formula	case	method	remark	result
normal-density SiO2 continuous random network generated by bond switching	one N2 molecule, at one cell's bottleneck, in a ring of 7 Si and 7 O atoms, centred 2.38 Å from the nearest atom of the undisturbed glass, closest contact N to O 2.55 Å	r²SCAN on r²SCAN+rVV10 geometries	the same calculation in r2SCAN+rVV10 missed its lab check on average over such films; the glass is a bond-switching model	barrier to permeation (highest point of the easiest path through the glass, relative to the free gas) 0.81 eV; barrier to diffusion (highest point of the easiest path through the glass, relative to the lowest site) 0.85 eV
bare Ge(100), with buckled dimers (p(2×2))	O atom (bonded to C, and to Ge of the surface) of intact adsorbed acetic acid, coverage 0.78 per nm²	r²SCAN on r²SCAN+rVV10 geometries	less sure, as electrons probably drifted into a level that the hole pulls down	Bader charge of O (with the core hole, counting its charge) -0.73 e; adsorbate's gain of Bader electrons with the core hole (which overstates the charge transfer) 0.25
a shorted capacitor of tetragonal (P4mm) BaTiO3 (001) between RuO2-ended SrRuO3(001) electrodes	25 cation planes thick, ending in BaO, cubic perovskite SrRuO3 strained to fit the film, abrupt single-domain model, planes counted from the interface that the polarization points away from	r²SCAN+rVV10	not checked against measurements	mean cation Bader charge in cation plane 19 1.56 e; mean cation Bader charge in cation plane 20 2.30 e; mean cation Bader charge in cation plane 21 1.56 e; mean cation Bader charge in cation plane 22 2.30 e; mean cation Bader charge in cation plane 23 1.56 e; mean cation Bader charge in cation plane 24 2.28 e
amorphous-phase Ga2O3	O atom (bonded to 3 Ga; 3.47 Å from the defect) at an O vacancy (charge 0; the missing O was bonded to 3 Ga; nearest metals Ga at 1.5 Å, Ga at 1.7 Å, Ga at 2.0 Å, Ga at 2.8 Å and Ga at 3.1 Å)	LAK on r²SCAN geometries	such values missed their lab check; a learned potential made the glass	quadrupole coupling C_Q of ¹⁷O -4.15 MHz
the aqueous cleavage of the Si-O bond of Si(OH)3-OSi(OH)3 (a cluster model of SiO2) by water (helped by H3PO4)	3 further explicit waters, etchant at 1 mol/L, associative path	PBE0-D3(BJ)/SMD//B3LYP-D4	this method missed its lab check; the change with temperature is unreliable; a lower path may exist	log10 of the Eyring rate per bond in s⁻¹ (80 °C, 1 mol/L of etchant) -2.2; log10 of the Eyring rate per bond in s⁻¹ (160 °C, 1 mol/L of etchant) -1.6
(3 -2 5)//(-4 -1 5) asymmetric boundary (66°) in MnP-structured NiSi	-	LAK + Landauer transport	the same calculation in r2SCAN missed its lab check on pure metals' clean boundaries; a lower structure may exist; may depend on the cell's size	specific resistance 1.99 fΩ m²; mean electron reflection probability (incident from the (3 -2 5) grain) 54.0 %; mean electron reflection probability (incident from the (-4 -1 5) grain) 55.0 %; Landauer conductance per area 0.2738 ×10¹⁵ S/m²
Ta_Mo defect in freestanding single-layer 2H-MoS2 at +4% biaxial strain	-	HSE06 hybrid DFT	such sites, shapes and spins missed their lab check	net spin moment (charge -1) 0.0 μB; distance from the Ta atom to its nearest neighbour, S (charge -1) 2.46 Å; Bader charge of the Ta atom (charge -1) 1.94 e
aqueous cleavage of the Si-C bond of Si(OH)3-C2H5 (a cluster model of a low-k film, as made or after a plasma) by water	3 further explicit waters, in pure water, dissociative path	LC-ωPBE-D3(BJ)/SMD//B3LYP-D4	this method missed its lab check; the change with temperature is unreliable	log10 of the Eyring rate per bond in s⁻¹ (80 °C, in pure water) -18.9; log10 of the Eyring rate per bond in s⁻¹ (160 °C, in pure water) -14.7
gaseous pentamethylcyclopentadiene (C5Me5H)	C atom (bonded to H and 3 C), isolated molecule	r²SCAN+rVV10	-	bond length C-H 1.10 Å; shortest bond length C-C 1.51 Å; longest bond length C-C 1.53 Å
Bi-doped, O-deficient tetragonal ZrO2 (P42/nmc) with Bi on 18.8% of cation sites and compensating vacancies on 4.69% of O sites	stress-free, one quasi-random Zr26Bi6O61 cell	DFT (PBEsol)	not checked against measurements; the tetragonal cell is distorted, and is tetragonal only on average; the cell is held, and may deform if free	mean optical permittivity 5.90
bare copper(111)	reaction BuSH → SH* + C4H9* (BuSH = butanethiol), 0.88 nm² cell	optB88-vdW//r²SCAN+rVV10	r2SCAN+rVV10 missed its lab check on barriers	activation barrier (from the adsorbed state) 1.09 eV; transition-state energy (relative to the separated reactants) 0.09 eV
a free-standing (001) film of 6 cation layers cut from tetragonal (P42/nmc) HfO2	indexed on a 3.6 × 3.6 × 5.2 Å cell, at +1.5% biaxial strain, bare	one-shot HSE06 on r²SCAN+rVV10 orbitals and geometries	not checked against measurements; it may have no barrier to the lower form; only metastable; the k-mesh can miss a band edge	ionisation energy (mean of both faces) 8.32 eV; electron affinity (mean of both faces) 2.54 eV; theoretical band gap (counting any surface states) 5.79 eV
F⁻-induced Ge–Si bond scission in the SiGe model cluster Ge(SiH3)F2-SiH3 in water	3 further explicit waters, etchant at 1 mol/L, associative path	LC-ωPBE-D3(BJ)/SMD//B3LYP-D4	this method missed its lab check	Gibbs energy of the reactant complex relative to the separated reactants (25 °C) 29.4 kJ/mol; Gibbs energy of the first transition state relative to the separated reactants (Ge-F forms, 25 °C) 43.4 kJ/mol; Gibbs energy of the first intermediate relative to the separated reactants (adduct, 25 °C) 13.4 kJ/mol; Gibbs energy of the second transition state relative to the separated reactants (Ge-O forms, 25 °C) 77.5 kJ/mol; Gibbs energy of the second intermediate relative to the separated reactants (adduct, 25 °C) 74.4 kJ/mol; Gibbs energy of the third transition state relative to the separated reactants (Ge-Si breaks, 25 °C) 151.4 kJ/mol
amorphous InGaZnO4	In atom (bonded to 6 O; 2.70 Å from the defect) at interstitial H (charge -1; as a hydroxyl; nearest metals Ga at 2.4 Å, Zn at 2.7 Å, In at 2.7 Å, Ga at 2.9 Å and Ga at 3.0 Å)	r2SCAN meta-GGA	such values missed their lab check, which had only other elements; a learned potential made the glass; metals trap two of the electrons, and in HSE06 such forms are almost never as stable as charge +1; includes a lasting rearrangement of the glass; the sign means little, as η is near 1	quadrupole coupling C_Q of ¹¹⁵In -129 MHz; field-gradient asymmetry η 0.95
vitreous ZrSiO4	reaction Zr-O + H2O → Zr-OH + H-O of one molecule with one Zr-O bond, at one 2.07 Å bond picked for a low transition state, with the attacked Zr bonded to 5 O, and the leaving O to 3 Zr at angles of 99° and 155° to the bond	rev-vdW-DF2 on r²SCAN+rVV10 geometries	barely checked against measurements; a learned potential made the glass; other bonds change too; probably about 0.2 eV too low, to judge by coupled cluster on molecules; the search is unsure in glasses with a metal; the attacked bond doesn't fully break	transition-state energy (relative to the free gas and the empty glass) -0.74 eV; activation barrier (from the molecule's lowest state beside the bond) 0.41 eV
amorphous oxide with a metal composition of In:Ga:Zn = 5:1:3	O atom (bonded to 3 In and 1 Zn at 2.09 to 2.38 Å), defect-free, quenched sample 3	r2SCAN meta-GGA	such values missed their lab check; a learned potential made the glass	quadrupole coupling C_Q of ¹⁷O -1.06 MHz; field-gradient asymmetry η 0.80
gallium nitride	substitutional titanium impurity at the gallium site, charge 0, spin 1/2, about Cs symmetry, nucleus: Ga with 4 N at 1.93 to 1.95 Å, 3.23 Å from the atom with the most spin, mean of 2 alike	PBEsol on HSE06 geometries	the isotropic part lacks core polarization	isotropic ⁶⁹Ga hyperfine coupling a 88.1 MHz; axial ⁶⁹Ga hyperfine coupling b (A∥ = a + 2b) 1.83 MHz
gas-phase dissociative ionization e⁻ + GaCl3(NCMe) → GaCl2(NCMe) + Cl⁺ + 2 e⁻	NCMe: acetonitrile	PBE0-D3(BJ)//ωB97X-D3(BJ)	not checked against measurements	thermochemical threshold energy at 0 K 17.34 eV
aqueous [HfCl2(OH)3(H2O)]⁻ ion	octahedral, singlet	ωB97M-V/SMD//B3LYP-D4 with no outer waters	-	intrinsic atomic orbital charge on Hf 1.51 e; mean intrinsic atomic orbital charge per Cl ligand -0.61 e; mean intrinsic atomic orbital charge per hydroxide ligand -0.49 e; intrinsic atomic orbital charge on the water ligand 0.17 e; intrinsic atomic orbital charge on the most positive H 0.438 e
Hf0.5Zr0.5O2:Al (6.25 cat%) in the monoclinic P21/c phase with compensating V_O on 1.56% of sites	clamped to the polar phase's (001) plane at -3% biaxial strain, in its own lowest orientation, one quasi-random Hf15Zr15Al2O63 cell	r²SCAN+rVV10	not checked against measurements	mean static permittivity (at fixed strain) 17.6; static permittivity normal to the film (at fixed strain, with its long axis along the film's normal and its twofold axis in the film's plane) 15.2; mean optical permittivity 4.67; lowest principal static permittivity (at fixed strain) 14.7; middle principal static permittivity (at fixed strain) 18.3; highest principal static permittivity (at fixed strain) 19.7
w-ZnO:Be with Be at 8.33% of cation sites	(0001) film at -3% biaxial strain, one quasi-random Zn44Be4O48 cell	DFT-LDA	not checked against measurements	lattice constant a 3.047 Å; lattice constant c 5.227 Å
thermal ALD of RhAl on Al/Rh-terminated RhAl(110) from Rh(acac)(CO)2, then AlH3(N(CH3)3)	doses: 10 Pa for 2 s then 100 Pa for 10 s, with 5 s purges, acac: acetylacetonate	a mean-field microkinetic model on optB88-vdW//rev-vdW-DF2 (worse than guessing on published processes)	this model missed its lab check; the model has no sink for the precursor's carbon, so any that stays limits growth; saturation is unsure, as dense layers rebuild the surface; the cycles deposit an excess of the co-reactant's metal, with solid Al2O3 favoured; the co-reactant alone keeps depositing its own metal	net Al growth per cycle (200 °C) 65000 atoms/nm²; net Rh growth per cycle (200 °C) 0.013 atoms/nm²; net Al growth per cycle (300 °C) 3.9e+06 atoms/nm²; net Rh growth per cycle (300 °C) 0.075 atoms/nm²
bond-breaking step that turns adsorbed BBB into adsorbed B2 plus boron adatom on Al/Ni-terminated NiAl(110)	-	harmonic transition-state theory on RPBE//rev-vdW-DF2	the saddle has no imaginary mode on a rigid slab; the surface itself rearranges	log10 of the forward rate constant in s⁻¹ (200 °C) -2.2; log10 of the forward rate constant in s⁻¹ (300 °C) 0.4; log10 of the forward rate constant in s⁻¹ (400 °C) 2.2
free pair of neutral beryllium and selenium atoms	lowest electronic state found	scalar-relativistic r²SCAN	-	highest occupied orbital energy (1.4 Å apart) -6.84 eV; highest occupied orbital energy (1.5 Å apart) -6.53 eV; highest occupied orbital energy (1.6 Å apart) -6.29 eV